Task: estimate the r2SCAN+rVV10 result for CsCd2ScBr8 (space group C2/m).
Answer: V/N 33.7 Å3/atom

Task: estimate the r2SCAN+U result for NiSeO4 (space group Pmn2_1).
Answer: hole mass along the a-axis 3.0 m₀, c-axis hole mass m_h,c 8.6 m₀ and hole eff. mass (b direction) 11 m₀